Task: estimate the r²SCAN result for Ac2 Al3 Si1 (Pmm2).
Answer: actinium 6d density of states at the Fermi energy per eV per actinium atom 0.71, actinium 5f density of states at the Fermi energy per eV per actinium atom 0.067, aluminum 3p density of states at the Fermi energy per eV per aluminum atom 0.17 and silicon 3p density of states at the Fermi energy per eV per silicon atom 0.10

Q: What does r²SCAN give for La1 Ni1 Sb2 (I4/mmm)?
A: The lanthanum 5d density of states at the Fermi energy per eV per lanthanum atom is 0.56, the lanthanum 4f density of states at the Fermi energy per eV per lanthanum atom is 0.13, the nickel 3d density of states at the Fermi energy per eV per nickel atom is 0.92, the antimony 5s density of states at the Fermi energy per eV per antimony atom is 0.031 and the antimony 5p density of states at the Fermi energy per eV per antimony atom is 0.44.

Q: What does r²SCAN give for Co3 Nb2 Pt2 (C2/m)?
A: The niobium 4d density of states at the Fermi energy per eV per niobium atom is 0.61, the cobalt 3d density of states at the Fermi energy per eV per cobalt atom is 0.73 and the platinum 5d density of states at the Fermi energy per eV per platinum atom is 0.23.

Task: estimate the r²SCAN result for Ca3 Ga4 Ge4 (C2/m).
Answer: calcium 3d density of states at the Fermi energy per eV per calcium atom 0.24, gallium 4s density of states at the Fermi energy per eV per gallium atom 0.065, gallium 4p density of states at the Fermi energy per eV per gallium atom 0.20, germanium 4s density of states at the Fermi energy per eV per germanium atom 0.021 and germanium 4p density of states at the Fermi energy per eV per germanium atom 0.18